Calculated properties

YScPdZn (Amm2)
functional: DFT (LDA)
mean density of states in a window of roughly ±0.2 eV centred on EF: 0.912 states/eV per atom
average Fermi velocity: 2.859 10⁵ m/s

Sr2IrH5 (I4mm)
functional: N12-SX
calculated minimum direct energy gap: 1.261 eV